According to PBEsol with ACBN0's U's, Mn5O8 (space group C2/m) has an average p-shell U value of the most electronegative anion from the ACBN0 functional of 5.7 eV.